WC predicts that LaSH in P63/mmc has a CBM effective mass of 0.41 m0.
r2SCAN meta-GGA predicts that ordered BaYAgSTe₀.₅Se₁.₅ in #8 has a CBM effective mass of 0.57 m0.
r2SCAN meta-GGA gives CsCdP in #187 a CBM effective mass of 0.08 m0.
r2SCAN meta-GGA gives AlSb₂O₄Br in #123 a CBM effective mass of 0.26 m0.
DFT (PBEsol) gives B₂Sc₃N₅ in #160 (remark: doubtful) a CBM effective mass of 1.61 m0.
HSEsol predicts that ordered In₀.₂Ga₀.₈P₀.₂As₀.₈ in #160 has a CBM effective mass of 0.07 m0.
r2SCAN+D3(BJ)-ATM predicts that Ga₆Si₅ in #167 has a CBM effective mass of 0.18 m0.
DFT (PBEsol) gives La₂PtO₂ in #139 a CBM effective mass of 0.38 m0.
vdW-DF3-opt1 predicts that AgBSeS in #9 has a CBM effective mass of 0.58 m0.
r2SCAN+rVV10 predicts that YSO in #64 (remark: doubtful) has a CBM effective mass of 0.53 m0.
WC gives AlB2P2As in I-4m2 (remark: doubtful) a CBM effective mass of 0.38 m0.
r2SCAN meta-GGA predicts that Mg₂Zn₄Se₃Te₃ in #156 has a CBM effective mass of 0.16 m0.
r2SCAN+D3(BJ)-ATM gives RbCdInCl₆ in #149 a CBM effective mass of 0.67 m0.
DFT (PBEsol) gives LiTaO2 in P63/mmc a CBM effective mass of 1.40 m0.
r2SCAN meta-GGA predicts that Cs₂AgTlCl₅F in #107 has a CBM effective mass of 0.28 m0.
r2SCAN+D3(BJ) gives La₂WN₄ in #70 a CBM effective mass of 0.44 m0.